First-principles data

TaNb2VS10 in Pm by rVV10 => highest Γ-point phonon frequency of the simulation cell 588.1 cm-1, hole conductivity effective mass (directional harmonic mean) 1.371 m₀
orthorhombic InAl5Rb4 in Imm2 by MACE-MPA-0 (machine-learned potential) => highest Γ-point phonon frequency of the simulation cell 297.3 cm-1
orthorhombic BiTiO4 in Cmcm by SevenNet-0 (machine-learned potential) => highest Γ-point phonon frequency of the simulation cell 820.6 cm-1
CoNi5Al9 in R3 by EAM (force field) => highest Γ-point phonon frequency of the simulation cell 330.6 cm-1, formation energy referenced to the P-3m1 phases of Co2Al3 and Ni2Al3 0.245 meV per atom